Calculated properties

compound  symmetry  case  functional  remark  result  experimental value
ordered PbS<sub>0.25</sub>Se<sub>0.5</sub>Te<sub>0.25</sub>  P2/m  (001) in-plane biaxial strain of +0.8%  GFN1-xTB (tight binding)  without LO-TO splitting  ω<sub>max</sub>(Γ) 223 cm^-1  -
ordered In<sub>0.25</sub>Ga<sub>0.5</sub>Al<sub>0.25</sub>Sb  C2/m  -  DFT-r2SCAN  -  mean atomic volume 25 A^3/atom  -
FePd<sub>2</sub>Cu  P4/mmm  -  TM  -  net spin moment 0.9 μB/atom  -
ordered RbCd<sub>0.5</sub>Hg<sub>0.5</sub>Sb  P-6m2  -  DFT-PBEsol  -  lowest ω<sub>opt</sub>(Γ) (< 0 if imaginary) 24.08 cm^-1  -
hcp Ar  P63/mmc  at 4 GPa  GW (G0W0 from r2SCAN)  -  calculated VBM–CBM gap 13.5 eV  Ar (solid, Fm-3m) at ambient pressure: band gap = 14.17 eV (Wannier exciton series limit, exciton absorption spectra)
InGeTe<sub>2</sub>  R-3m  (0001) in-plane biaxial strain of +1.5%  PET-OMAD-S (machine-learned potential)  -  E<sub>strained</sub> − E<sub>unstrained</sub> 2.380 meV/atom; mean in-plane normal stress in the tension-positive convention 0.924 GPa  -
Ba<sub>2</sub>Nb<sub>2</sub>O<sub>7</sub>  C2/m  -  DFT-PBEsol  -  lowest ω<sub>opt</sub>(Γ) (< 0 if imaginary) 58.50 cm^-1; ⟨ε<sub>∞</sub>⟩ 3.346; mean phonon thermal conductivity κ<sub>ph</sub> at a temperature of 300 K 1.750 W/mK; orientation-averaged phonon thermal conductivity at 300 K for isotopically pure material 1.750 W/mK; directionally averaged long-wavelength refractive index 1.829  -
Al5Ge  Cmmm  -  DFT-r2SCAN  -  electronic DOS in a window of about ±0.2 eV centered on the Fermi energy 0.381 states/eV per atom  -
InSn<sub>7</sub>  I-42m  -  PET-OMAD-S (machine-learned potential)  -  mean atomic volume 27 A^3/atom  -
ScNi<sub>3</sub>B<sub>2</sub>  P6/mmm  -  DFT-PBEsol  -  mean atomic volume 10 A^3/atom  -
Ta<sub>4</sub>Ni<sub>7</sub>Ir  C2/m  -  DFT-HSE06  -  calculated VBM–CBM gap 0.0 eV  -
ordered Ca<sub>2</sub>LaAl<sub>0.5</sub>In<sub>0.5</sub>O  I4/mmm  -  DFT-PBEsol  -  electronic DOS in a window of about ±0.2 eV centered on the Fermi energy 0.263 states/eV per atom  -
Sr4PbS5  I4/m  -  DFT-PBEsol  -  formation energy -1.9 eV atom⁻¹  -
CsZnCuSe<sub>2</sub>  Cmme  -  PET-OMat-S (machine-learned potential)  -  compression modulus 18 GPa  -
BaSbAsO<sub>6</sub>  P312  -  DFT-PBEsol  -  m<sub>e</sub>* 0.44 m₀  -
Ti<sub>3</sub>VCN<sub>3</sub>  P4mm  -  DFT-PBEsol  -  C<sub>33</sub> 645.5 GPa; C<sub>44</sub> 178.2 GPa; polycrystalline Poisson's ratio ν (Hill average) 0.223; speed of sound (longitudinal, polycrystalline) 10.10 km s⁻¹; polycrystalline transverse sound velocity 6.029 km s⁻¹; Debye temperature Θ<sub>D</sub> from the average sound velocity 947.8 K  -
Fe<sub>2</sub>Bi<sub>2</sub>O<sub>7</sub>  C2/m  -  DFT-PBEsol  without LO-TO splitting  ω<sub>max</sub>(Γ) 677 cm^-1  -
MgCdSi2As4  I-4  -  PET-OMAD-S (machine-learned potential)  -  Voigt–Reuss–Hill shear modulus 26.47 GPa; VRH-averaged elastic modulus E 69.61 GPa; largest normal-mode wavenumber at the simulation cell's Brillouin-zone center 382.3 cm^-1; enthalpy of mixing ΔH<sub>mix</sub> from the I-42d end members MgSiAs<sub>2</sub> and CdSiAs<sub>2</sub> -1.191 meV/atom; polycrystalline Poisson's ratio ν (Hill average) 0.315; speed of sound (longitudinal, polycrystalline) 4.749 km s⁻¹  -
NbPt<sub>2</sub>Se<sub>4</sub>Te<sub>2</sub>  C2/m  at the lattice parameters of VPt<sub>2</sub>Se<sub>4</sub>Te<sub>2</sub>  rVV10  -  calculated VBM–CBM gap 0.0 eV  -
Zr2NbRuN4  Pmm2  -  DFT-r2SCAN  -  mean atomic volume 12 A^3/atom  -
MgGaAl  Imma  -  DFT-r2SCAN  -  mean atomic volume 18 A^3/atom  -
Ta<sub>2</sub>AgAl  I4/mmm  -  DFT-HSE06  -  compression modulus 169 GPa  -
L12 NiPt3  Pm-3m  -  DFT (LDA)  -  mean atomic volume 14 A^3/atom  -
ordered Ba<sub>0.5</sub>Sr<sub>0.5</sub>Sc<sub>2</sub>S<sub>2</sub>Se<sub>2</sub>  C222  at a pressure of 4 GPa  PET-OMAD-S (machine-learned potential)  -  mean atomic volume 25 A^3/atom  -
Ti<sub>2</sub>PtNiGe<sub>2</sub>  R3m  -  evGW0@r2SCAN  -  calculated VBM–CBM gap 1.1 eV  -
Bi<sub>4</sub>TeSO<sub>12</sub>  C222  -  MACE-MPA-0+D3(BJ) (machine-learned potential)  -  largest normal-mode wavenumber at the simulation cell's Brillouin-zone center 980.9 cm^-1  -
Nb3W3AlSn  R3  -  DFT-PBEsol  -  compression modulus 218 GPa  -
ordered Cd<sub>0.5</sub>Hg<sub>0.25</sub>Zn<sub>0.25</sub>S  P-4m2  -  AM05  doubtful: it includes the strain energy of another functional's geometry  formation energy -0.5 eV atom⁻¹  -
CaPtSi2  P63/mmc  -  r2SCAN+rVV10  -  formation energy -0.8 eV atom⁻¹  -
V3Fe  Pm-3n  -2.25% biaxial strain in the (001) plane, other dimensions held  DFT-r2SCAN  -  electronic DOS in a window of about ±0.2 eV centered on the Fermi energy 0.725 states/eV per atom; E<sub>strained</sub> − E<sub>unstrained</sub> 23.16 meV/atom; mean in-plane normal stress in the tension-positive convention -14.26 GPa  -
CaCP<sub>2</sub>  R-3m  -  PET-MAD-S 1.6 (machine-learned potential)  -  Voigt–Reuss–Hill shear modulus 6.07 GPa; VRH-averaged elastic modulus E 17.18 GPa; C<sub>11</sub> 35.63 GPa; C<sub>12</sub> 22.40 GPa; C<sub>13</sub> 32.71 GPa; C<sub>33</sub> 99.61 GPa  -
PdAuAgIn  I-4m2  -  DFT-r2SCAN  -  formation energy -0.3 eV atom⁻¹  -